First-principles data

We ran LAK on r²SCAN geometries on a hydroxyl's O at an O vacancy holding two H (charge +2) in a-InGaZnO (In:Ga:Zn = 1:2:1) (remark: such values missed their lab check; a learned potential made the glass; some sites include a lasting rearrangement of the glass) and found that its 4-site mean of the magnitude of C_Q = eQV_zz/h for O-17 is 6.15 MHz, its minimum magnitude of the ¹⁷O quadrupolar coupling constant C_Q over 4 sites is 5.32 MHz, its largest absolute ¹⁷O quadrupole coupling constant C_Q among 4 sites is 7.13 MHz and its ¹⁷O NQCC (C_Q) magnitude scatter (1σ, N = 4 sites) is 0.78 MHz.
When the aqueous cleavage of the Si-O bond of Si(OCH3)2(CH=CH2)-OCH3 by OH⁻ (3 additional explicit H₂O, etchant at 1 mol L⁻¹, associative reaction path) is calculated with DLPNO-CCSD(T)/CBS//B3LYP-D4 plus ωB97M-V/SMD solvation (remark: this method missed its lab check; the change with temperature is unreliable), the log10 of the reaction rate per bond in 1/s from the Eyring equation at 80 °C with 1 M etchant is 0.1.